First-principles data

DFT-r2SCAN gives tetragonal Ni9Cu2Ga (No. 123) an average Bader volume per Ni atom of 10.9 Å^3, an average Bader volume per Cu atom of 10.5 Å^3 and an average Bader volume per Ga atom of 10.8 Å^3. DFT-r2SCAN predicts that Rb2Cd2PoO6 (C2/m) has a principal EFG component Vzz at the Rb site of -9.65 ×10²¹ V/m², an EFG asymmetry (Rb) of 0.37, an unsigned quadrupole coupling constant (QCC) of Rb of 31.1 MHz, a maximum rubidium nuclear quadrupole resonance (NQR) frequency of 15.9 MHz, a principal EFG component Vzz at the Cd site of 8.08 ×10²¹ V/m² and an EFG asymmetry (Cd) of 0.21. DFT-r2SCAN predicts that tetragonal SrRh2Ga2B (No. 123) has an average Bader volume per Sr atom of 17.9 Å^3, an average Bader volume per Rh atom of 18.6 Å^3, an average Bader volume per Ga atom of 18.4 Å^3 and an average Bader volume per B atom of 9.1 Å^3. DFT-r2SCAN gives tetragonal Ni2Rh9Ir (No. 123) a principal EFG component Vzz at the Ni site of -0.62 ×10²¹ V/m², an EFG asymmetry (Ni) of 0.00, an unsigned quadrupole coupling constant (QCC) of Ni of 2.44 MHz and a maximum nickel nuclear quadrupole resonance (NQR) frequency of 1.22 MHz.